Calculated properties

- Sn2CuS4 in Fd-3m, No. 227: r2SCAN interband ε2 (3 eV) 5.7, interband ε2 (5 eV) 10
- CaYRhPt in P4mm: r2SCAN plasma frequency 2.64 eV, rms Fermi velocity 4.34 ×10⁵ m/s, resistivity times mean free path 36.3 ×10⁻¹⁶ Ω m², lowest plasma frequency 2.13 eV, highest plasma frequency 3.44 eV, resistivity times mean free path along best axis 25.2 ×10⁻¹⁶ Ω m²